First-principles data

We ran r2SCAN+rVV10 on FeC$_6$H$_2$O$_4$N$_2$·2H$_2$O in P$\bar{1}$, no. 2 and found that its bulk modulus B is 34 GPa. When C4H10ClNO in P-1 is calculated with r2SCAN+rVV10, the splitting of the top two valence bands is 0.03 eV. We ran r2SCAN on Ag3IrCl2F6 in C2/m and found that its minimum Ir–F interatomic distance is 1.89 Å, its minimum Ag–Cl interatomic distance is 2.46 Å and its minimum Ag–F interatomic distance is 2.51 Å. When Ca2MgGa4Al3 in P-4m2 is calculated with r2SCAN, the 400–700 nm absorption cross section per volume of a sphere in water in the small-particle limit is 9.4 μm²/μm³ and the 700–1350 nm absorption cross section per volume of a sphere in water in the small-particle limit is 5.2 μm²/μm³. We ran r2SCAN on La$_2$IrCu$_3$Sn$_4$ in P$\bar{4}$m2, no. 115 and found that its 3d-projected electron count per Cu site in the occupied bands is 9.7, its occupied Cu 3d band centre relative to E$_F$ is -3.39 eV, its 5s-projected electron count per Sn site in the occupied bands is 1.4, its occupied Sn 5s band centre relative to E$_F$ is -7.75 eV, its 5p-projected electron count per Sn site in the occupied bands is 2.9 and its occupied Sn 5p band centre relative to E$_F$ is -3.08 eV. When NiPt$_5$ in P$\bar{6}$2m, no. 189 is calculated with r2SCAN, the magnetic moment at the Ni site is 1.12 Bohr magnetons. When CaThBr$_6$ in Pmma, no. 51 is calculated with r2SCAN+rVV10, the V/N is 29 Å^3/atom. When Sr$_2$BiRuO$_6$ in C2/m, no. 12 is calculated with r2SCAN, the net spin moment is 0.0 μ_B/atom. When BaCu$_2$Ga$_2$Al in Cmcm, no. 63 is calculated with r2SCAN, the bare plasma frequency ω$_{pl}$ is 3.08 eV, the √⟨v_F²⟩ is 5.53 ×10⁵ m/s, the resistivity–mean free path product (ρλ) is 30.2 ×10⁻¹⁶ Ω m², the lowest free-carrier plasma energy is 2.14 eV, the ħω_p (max) is 3.51 eV and the resistivity scaling figure of merit ρλ for the best axis is 23.7 ×10⁻¹⁶ Ω m². When Mn2FeIrP2 in Pmc21 is calculated with r2SCAN, the 3d-projected electron count per Mn site in the occupied bands is 5.6, the occupied Mn 3d band centre relative to E$_F$ is -3.19 eV, the 3d-projected electron count per Fe site in the occupied bands is 7.0, the occupied Fe 3d band centre relative to E$_F$ is -2.35 eV, the 5d-projected electron count per Ir site in the occupied bands is 7.9 and the occupied Ir 5d band centre relative to E$_F$ is -4.23 eV. When NdZnAsO in P4/nmm, no. 129 is calculated with r2SCAN, the in-plane electron effective mass m*$_{ab}$ is 0.19 m_0 and the electron effective mass along [001] is 1.1 m_0. When Ni2IrGa3 in P4/mmm is calculated with r2SCAN, the bare plasma frequency ω$_{pl}$ is 5.61 eV, the √⟨v_F²⟩ is 6.66 ×10⁵ m/s, the resistivity–mean free path product (ρλ) is 10.7 ×10⁻¹⁶ Ω m², the lowest free-carrier plasma energy is 5.05 eV, the ħω_p (max) is 5.88 eV and the resistivity scaling figure of merit ρλ for the best axis is 10.0 ×10⁻¹⁶ Ω m². When C13H14BrNO3S in P-1 is calculated with r2SCAN+SOC, the SOC-induced valence-band spin splitting is 0.00 meV, the VB spin-splitting coefficient α is 0.00 eV Å, the spin-splitting energy ΔE (CB) is 0.00 meV and the spin-splitting parameter α of the conduction band is 0.00 eV Å. When CsRb$_2$PbBr$_5$ in Immm, no. 71 is calculated with r2SCAN+rVV10, the splitting of the top two valence bands is 1.04 eV. When Ti$_3$Mo$_2$Pt in Cmmm, no. 65 is calculated with r2SCAN, the minimum Ti–Mo interatomic distance is 2.69 Å and the minimum Ti–Pt interatomic distance is 2.73 Å. When NdTbO2(CN2) in P3m1 is calculated with r2SCAN, the hole effective mass in the ab plane is 3.4 m_0 and the hole effective mass along [001] is 2.5 m_0. When Ta$_2$Fe in I4/mmm, no. 139 is calculated with r2SCAN, the magnetization is 0.20 T and the spin polarization ratio at the Fermi level is 6 %. When C$_{14}$H$_{10}$Cl$_3$NO$_4$ in C2, no. 5 is calculated with r2SCAN+rVV10, the V$_{zz}$(N) is 2.96 ×10²¹ V/m², the EFG asymmetry parameter η at the N site is 0.32, the size of the N NMR quadrupolar coupling C$_Q$ is 1.46 MHz and the maximum nitrogen nuclear quadrupole resonance (NQR) frequency is 1.21 MHz. When CdZnSe2 in R3m is calculated with r2SCAN+rVV10 shifted to the HSE06 gap, the ordinary refractive index at 589 nm is 2.70 and the real part of the refractive index for E ∥ c at 589 nm is 2.81. When Pd4Pt5Cu in P4/mmm is calculated with r2SCAN (remark: metallic, and in good metals electrons carry most of the heat), the B/G is 3.52, the longitudinal elastic wave velocity (v$_l$) is 4.32 km s⁻¹, the transverse speed of sound is 1.96 km s⁻¹, the Debye sound velocity v$_D$ is 2.21 km s⁻¹, the Debye temperature T$_D$ is 268 K and the κ$_{ph}$,min is 0.76 W m-1 K-1. When Lu(CO$_3$)(OH) in P2$_1$2$_1$2$_1$, no. 19 is calculated with r2SCAN, the size of the H NMR quadrupolar coupling C$_Q$ is 0.286 MHz, the maximum hydrogen nuclear quadrupole resonance (NQR) frequency is 0.217 MHz, the V$_{zz}$(C) is 3.04 ×10²¹ V/m² and the EFG asymmetry parameter η at the C site is 0.10. When V$_2$Rh$_5$Ir in Amm2, no. 38 is calculated with r2SCAN, the DOS at E$_F$ with SOC is 0.54 per eV per atom and the atomisation energy per atom including spin-orbit effects is 5.69 eV per atom. When In$_2$Ga$_4$O$_9$ in P$\bar{3}$c1, no. 165 is calculated with r2SCAN, the V$_{zz}$(In) is 6.99 ×10²¹ V/m², the EFG asymmetry parameter η at the In site is 0.00, the size of the In NMR quadrupolar coupling C$_Q$ is 131 MHz and the maximum indium nuclear quadrupole resonance (NQR) frequency is 21.8 MHz. When Rb2Cu2USe4 in C2/m is calculated with r2SCAN+rVV10, the electron effective mass along the b axis is 3.9 m_0 and the electron effective mass at 9° from the a axis is 39 m_0.